First-principles data

r2SCAN with a full core hole run on InGaZnO4 with an amorphous structure, O atom (of a hydroxyl; neighbours Zn at 1.93 Å (which has 4 O), In at 2.08 Å (6 O); H at 0.986 Å; 0.99 Å from the defect) at interstitial H (charge +1; as a hydroxyl; nearest metals Zn at 2.5 Å, In at 2.6 Å, Ga at 3.0 Å, In at 3.0 Å and In at 3.2 Å), broadened by 1 eV, energy scale aligned to the experimental peak of ZnO (remark: such values missed their lab check; a learned potential made the glass; includes a lasting rearrangement of the glass) finished: oxygen K-edge XAS onset (0.25 Mb cross-section threshold) = 533.20 eV, normalized first moment of the O K-edge XAS spectrum over 528–548 eV = 539.46 eV, O K-edge absorption peak energy (single peak) = 538.9 eV